DFT results

crystal	space group	case	theory	remark	result
GaAl7Sb4As4	Pmm2	-	HSE06	-	density 4.180 g/cm3; nearest-neighbor distance averaged over all atoms 2.533 angstrom; unit-cell edge length a 4.185 angstrom; lattice constant b 8.371 angstrom; unit cell dimension c 11.86 angstrom; average distance from As to its 4 nearest neighbors 2.502 angstrom
Pb5 S1 Se4	Immm	-	PBEsol	-	V/N 27.9 Å³ per atom
Cl6 Cr1 Rb1 V1	P312	-	r²SCAN	-	unit-cell edge length a 6.276 angstrom; unit cell dimension c 7.435 angstrom; density 2.626 g/cm3; nearest-neighbor distance averaged over all atoms 2.486 angstrom; shortest interatomic distance 2.376 angstrom
InAlPSb	P3m1	(11-20) surface, 8.5 Å film	HSE06@PBE	-	conduction band minimum below the vacuum level 3.60 eV
TiCoPtAl	I-4m2	-	MACE-MPA-0 (machine-learned potential)	-	second-order elastic constant C44 97.08 GPa; isotropic Poisson ratio (VRH) 0.339; aggregate compressional wave velocity VP 5.529 km/s; transverse acoustic velocity vT in polycrystalline form 2.728 km/s; Debye characteristic temperature from elastic data 379.6 K
IGZO	R3m	Li-for-Ga substitution, 1 in 7	HSE06	-	substitution energy 4.96 eV
CeRuSn	C2/m	-	PBEsol	-	DOS within ~0.2 eV of EF 1.226 states/eV per atom
Fe2 Ir1 Rh6	C2/m	(0 0 1)-oriented surface, 12.9 Å film	HSEsol	doubtful	workfunction 4.98 eV
TiRhSi	Pnma	-	PBEsol	-	heat of formation -1.03 eV atom⁻¹
Ca5Ir3O12	P-62m	B substituting for O (5-fold site), 1 in 24	PBEsol	-	substitution energy 6.40 eV
Si4 Y3 Zn2	C2/m	neutral Y-on-Zn antisite defect, 27-atom cell	PBEsol	-	DOS within ~0.4 eV of EF 0.350 states/eV per atom
Cu2HgSnTe4	Fmm2	-	OFR2	-	V/N 29.6 Å³ per atom
Ga1 In3 O8 Sr2	R-3m	-	MACE-MPA-0 (machine-learned potential)	-	bulk modulus 112 GPa
H8 K1 N3	C2221	-	HSE06	-	calculated widest band gap in the vicinity of the Fermi level 3.852 eV; calculated HOMO-LUMO gap 3.852 eV
K3OBr	Pm-3m	S substituting for O, 25% S	HSE06	-	calculated widest band gap in the vicinity of the Fermi level 2.225 eV; calculated HOMO-LUMO gap 2.225 eV
Co2 Ni1 Pt1	I4/mmm	-	r²SCAN	-	unit-cell edge length a 3.592 angstrom; unit cell dimension c 7.464 angstrom
La2Au3Ga5	P-4m2	neutral Ga vacancy (site 2 of 4), 30-atom cell	SCAN+rVV10	-	DOS within ~0.4 eV of EF 0.448 states/eV per atom
Cd4SSe3	Amm2	neutral Se-on-S antisite, 32-atom cell, from the pure elements	HSE06	doubtful: it includes the strain energy of another functional's geometry	defect formation enthalpy ΔHf -0.04 eV
Ge2 Pd1 Ru1 Sr1	I-4m2	(1 0 0)-oriented surface, 8.4 Å film	r²SCAN	-	specific surface energy 1.29 J m-2
Ti2PdIn	P4/mmm	neutral Pd vacancy, 32-atom cell, from the pure elements	HSE06	doubtful: it includes the strain energy of another functional's geometry	defect formation enthalpy ΔHf 2.89 eV
Co6 Fe1 Ga5	Cmmm	(0 1 0)-oriented surface, 12.1 Å film	HSE06	doubtful: the cells may be in different spin or electronic states, so their differences needn't come from the stated change	workfunction 4.32 eV
C4 Hf1 W2 Zr1	C2/m	neutral C monovacancy (next to 1 Hf, 3 W and 2 Zr), 32-atom cell, from the pure elements	PET-MAD-S 1.6 (machine-learned potential)	-	defect formation enthalpy ΔHf 0.38 eV
Cu3 Sb1 Te4	I-42m	-	SG4	doubtful: it includes the strain energy of another functional's geometry	heat of formation 0.01 eV atom⁻¹
Co1 Rh1 V6	Pm-3	-	HSE06	-	V/N 12.6 Å³ per atom
As1 Ga2 In5 Sb6	Cm	neutral Ga monovacancy (next to 4 Sb), 42-atom cell	GAM	doubtful	M_tot per cell 0.970 μ_B; maximum local spin moment 0.105 μ_B
Al5 Co4 Nb1	P4/mmm	-	r²SCAN	-	unit-cell edge length a 2.830 angstrom; unit cell dimension c 15.36 angstrom; density 6.254 g/cm3; nearest-neighbor distance averaged over all atoms 2.484 angstrom; shortest interatomic distance 2.442 angstrom
Hf2 S4 Te2 V1	C2/m	free-standing 2D crystal, 1 layer	HSE06+D3(BJ)	doubtful: it includes the strain energy of another functional's geometry	heat of formation -1.17 eV atom⁻¹
kesterite-type CZGS	-	Sc-for-Zn substitution, 1 in 5	PBEsol	doubtful: the moment doesn't fit the electron count, so bands are partly filled on this k-mesh	M_tot per cell 0.630 μ_B; maximum local spin moment 0.136 μ_B
In6 Zr1	Fm-3m	-	TASK	-	DOS within ~0.4 eV of EF 0.484 states/eV per atom
Cs1 F4 Mn1	P4/n	neutral Mn monovacancy, 24-atom cell, from the pure elements	HSE06	doubtful: the cell, or its vacuum, may be too small for this result	defect formation enthalpy ΔHf 9.92 eV
copper aluminate	I41/amd	C-for-Al substitution, 1 in 8	r²SCAN	-	DOS within ~0.4 eV of EF 0.171 states/eV per atom; spin polarisation of the electronic states near the Fermi level -99.09 %; M_tot per cell 3 μ_B; maximum local spin moment 0.627 μ_B
Fe2 Li1 N3 Sr2	C2/c	In-for-Fe substitution, 1 in 8	HSE06	-	substitution energy 2.74 eV